Computed values

* VTi2Si6 (No. 21): r2SCAN heat of formation -0.49 eV per atom
* CuAg2HF6 (No. 31): r2SCAN heat of formation -1.49 eV per atom
* CsPdS2O8 (No. 12): r2SCAN heat of formation -1.38 eV per atom
* Al2Au4CuSr (No. 166): r2SCAN heat of formation -0.46 eV per atom
* Zn5La6Ge (No. 65): r2SCAN heat of formation -0.42 eV per atom
* CsSbClF3 (No. 121): r2SCAN heat of formation -2.46 eV per atom
* SnGe2As4 (P-42m): r2SCAN+rVV10 heat of formation -0.01 eV per atom
* hexagonal Ni17Y2: r2SCAN heat of formation -0.17 eV per atom
* InAuCe (No. 189): r2SCAN heat of formation -0.80 eV per atom
* RbErZnTe3 (Cmcm): r2SCAN+rVV10 heat of formation -1.27 eV per atom
* NbGa2 (Pnma): r2SCAN heat of formation -0.38 eV per atom
* AuCuLa3 (No. 63): r2SCAN heat of formation -0.38 eV per atom
* IrSrN (No. 131): r2SCAN heat of formation -0.72 eV per atom
* SnCrPtO6 (No. 102): r2SCAN heat of formation -1.52 eV per atom
* NaEuSe2O8 (No. 2): r2SCAN heat of formation -1.52 eV per atom
* AlTa3B8 (No. 191): r2SCAN heat of formation -0.52 eV per atom
* ReU2Si3 (No. 194): r2SCAN heat of formation -0.42 eV per atom
* NiY5Se4 (No. 87): r2SCAN heat of formation -1.71 eV per atom
* K2CdSb2 (C2/m): r2SCAN+rVV10 heat of formation -0.49 eV per atom
* Co3GeSb5 (No. 10): r2SCAN heat of formation -0.03 eV per atom
* Ag2Sr2Ge (No. 15): r2SCAN heat of formation -0.39 eV per atom
* C15H18O2S (No. 4): r2SCAN+rVV10 heat of formation -0.12 eV per atom
* AlTa2Zr (No. 99): r2SCAN heat of formation -0.18 eV per atom
* CmPoBr (No. 129): r2SCAN+rVV10 heat of formation -1.55 eV per atom
* BaCe2CuSe5 (I4/mcm): r2SCAN+rVV10 heat of formation -1.85 eV per atom
* ordered Ni3Sn0.75Si0.25 (No. 123): r2SCAN heat of formation -0.20 eV per atom
* ZnPtIr2Sc4 (No. 166): r2SCAN heat of formation -1.00 eV per atom
* Pu3ScCs2O12 (No. 12): r2SCAN+U heat of formation -2.66 eV per atom
* CoFe2Ti3 (No. 164): r2SCAN heat of formation -0.29 eV per atom
* Cu2PtMn (No. 139): r2SCAN heat of formation -0.31 eV per atom
* CrIn3F6 (No. 128): r2SCAN+U heat of formation -2.27 eV per atom
* HfLa3N4 (No. 65): r2SCAN heat of formation -1.57 eV per atom